* PdSeO3 (P21/m), -2.4% biaxial strain in the (001) plane: r²SCAN+rVV10 lowest optical phonon at the zone centre (negative if imaginary) 97.58 cm⁻¹
* Y3Lu5O4 (C2): r²SCAN density 8.812 g/cm³, mean distance to the nearest neighbour 2.322 Å, lattice constant a 6.611 Å, lattice constant b 10.41 Å, lattice constant c 6.606 Å, β of the conventional cell 91.29 °
* triclinic Ca4AsP11 (P1): r²SCAN+D4+SOC mean electron mass 0.50 electron masses
* monoclinic Zn2Si2PSb3 (C2): PBEsol0+SOC computed band gap 1.75 eV